Compound & Symmetry & Case & Method & Remark & Result \\
\hline
Ba3CaRu4O12 & Amm2 & - & PBEsol & - & density 7.064 g/cm³; mean distance to the nearest neighbour 2.109 Å; lattice constant a 7.890 Å; lattice constant b 7.916 Å; lattice constant c 7.891 Å; mean distance from Ca to its 8 nearest neighbours 2.617 Å \\
SrMgPd(100) slab & Pnma, #62 & 15.0 Å film & PET-MAD-S 1.6 (machine-learned potential) & - & surface energy 0.89 J/m² \\
ReI3 & P21/m & Mo substituting for Re (7-fold site), 1 in 6 & rVV10 & - & net spin moment of the cell 0.999 μB; largest spin moment on one atom 0.274 μB \\
InGaPAs(010) slab & Pmm2, #25 & 10.2 Å film & HISS & - & calculated smallest direct gap 1.781 eV \\
6H hexagonal perovskite Ba₃SrTa₂O₉ & - & - & HSEsol & - & calculated widest gap near the Fermi level 5.581 eV; calculated gap between filled and empty levels 5.581 eV \\
Ni₂PtF₈(001) slab & C2/m, #12 & 4.2 Å film & HSE06 & not the ground state & electron affinity 4.92 eV \\
K₂CdSnS₄ & C2, #5 & - & LDA & - & hole mass (harmonic mean over directions) 0.868 m_e \\
CoNi4Al5 & C2/m & (110) surface, 7.6 Å film & r²SCAN+rVV10 & - & work function 4.63 eV \\
GaBNP & C2/m, #12 & - & HISS+SOC & - & calculated smallest direct gap 3.231 eV \\
Sc₃HfC₂S₂ & P3m1, #156 & substitutional phosphorus on the sulfur site (next to 3 Hf and 3 Sc), 1 in 8 & PBEsol & - & substitution energy 1.48 eV \\
Ba₂Cu₂SSe₂ & C2/m, #12 & neutral missing selenium atom, 28-atom cell & HSE06 & - & calculated widest gap near the Fermi level 1.234 eV; calculated gap between filled and empty levels 1.234 eV \\
CsScS2 & R3m & (11-20) surface, 17.2 Å film & HSE06 & - & calculated smallest direct gap 2.884 eV \\
ζ′-Au₅Sn & - & substitutional hafnium on the gold site (next to 10 Au and 2 Sn), 1 in 20 & r²SCAN & - & density of states within about 0.4 eV of the Fermi level 0.323 states/eV per atom \\
CaZnGa₃(100) slab & I4̄m2, #119 & 6.2 Å film & r²SCAN+D4 & doubtful & density of states within about 0.2 eV of the Fermi level 0.511 states/eV per atom \\
BaSbAsO₆(112̄0) slab & P312, #149 & 5.1 Å film & MACE-MPA-0 (machine-learned potential) & - & surface energy 0.65 J/m² \\
Pd₂AsTe & P2₁/c, #14 & - & MS-PBEl & doubtful: it includes the strain energy of another functional's geometry & energy of formation -0.40 eV per atom \\
ZrMoN₂ & P6̄m2, #187 & substitutional phosphorus on the nitrogen site (next to 3 Mo and 2 Zr), 1 in 16 & PET-MAD-S 1.6 (machine-learned potential) & - & substitution energy 1.10 eV \\
double perovskite Sr₂CoNbO₆ & Fm3̄m, #225 & substitutional lanthanum on the strontium site, 1 in 8 & HSE06 & doubtful: the cells may be in different spin or electronic states, so their differences needn't come from the stated change & calculated widest gap near the Fermi level 1.795 eV; calculated gap between filled and empty levels 0.000 eV; net spin moment of the cell 8.999 μB \\
HfZr₃S₇Se & P3m1, #156 & substitutional lanthanum on the zirconium site (site 1 of 3), 1 in 9 & rev-vdW-DF2 & doubtful: the moment doesn't fit the electron count, so bands are partly filled on this k-mesh & calculated widest gap near the Fermi level 0.339 eV; calculated gap between filled and empty levels 0.000 eV \\
La2YIn3Te6 & C2/m & (010) surface, 13.3 Å film & r²SCAN & - & surface energy 0.49 J/m² \\
Au₆Sn₂Bi₃Sb & Amm2, #38 & - & PBEsol & - & density of states within about 0.4 eV of the Fermi level 0.440 states/eV per atom; shear modulus (Hill average) 17.13 GPa; Young's modulus (Hill average) 48.16 GPa; highest zone-centre vibration of the computed cell 127.8 cm⁻¹; energy of mixing from Au3SnSb2 and Au3SnBi2 in the I4/mmm structure 3.555 meV/atom; Poisson's ratio (Hill average) 0.406 \\
Cs2TeI4 & I4/mmm & - & r²SCAN & - & calculated widest gap near the Fermi level 1.778 eV; calculated gap between filled and empty levels 1.778 eV \\
Ti₂Ni₃Si₄ & P3̄m1, #164 & - & r²SCAN & - & lattice constant a 3.809 Å; lattice constant c 10.06 Å \\
GaAl₄AsSb₄ & R3m, #160 & substitutional tellurium on the antimony site (site 3 of 4), 1 in 28 & r²SCAN & - & lattice constant a 4.311 Å; lattice constant c 52.62 Å; mean distance from the doped site to its 4 nearest neighbours 2.753 Å; change in volume per atom 0.330 % \\
NbMoSe4 & - & sheet & PBEsol & - & work function 5.52 eV \\
Ni2PO5 & Fddd & - & r²SCAN & - & density of states within about 0.4 eV of the Fermi level 0.195 states/eV per atom; largest spin moment on one atom 1.433 μB \\
CdGa₂Se₂Te₂ & P1, #1 & - & PBEsol & - & shear modulus (Hill average) 18.22 GPa; Young's modulus (Hill average) 46.08 GPa; Poisson's ratio (Hill average) 0.264 \\
Ti₆PdSb & Pm3̄, #200 & - & r²SCAN & - & energy of formation -0.40 eV per atom \\
PdNiAu₂Sn₆(010) slab & P2₁/c, #14 & 12.8 Å film & HSE06 & doubtful: it includes the strain energy of another functional's geometry & surface energy 0.63 J/m² \\
ScPdCu₄ & F4̄3m, #216 & - & optPBE-vdW & - & energy of formation -0.35 eV per atom \\
Fe₂RhPd & P4/mmm, #123 & neutral rhodium-on-iron antisite, 32-atom cell & HSE06 & - & largest spin moment on one atom 3.771 μB \\
Hf₃Zr₄TiN₈ & Cm, #8 & neutral missing zirconium atom (site 3 of 4), 48-atom cell, from the pure elements & PBEsol & - & defect formation energy 3.26 eV \\